Simulation summary

Q: What does r2SCAN+rVV10 give for the etch step *ZnCl + HCl(g) → *ZnCl-Cl + H (on 1 S) (HCl splitting its H-Cl bond; once the site has reacted with 1 HCl) on bare zinc-blende ZnS(110) (1.22 nm² cell) (remark: not checked against measurements; other bonds change too)?
A: The net energy change ΔE from infinitely separated reactants to the lowest-energy product structure found for the same dissociation (whether or not bonded as in the equation) is -0.50 eV.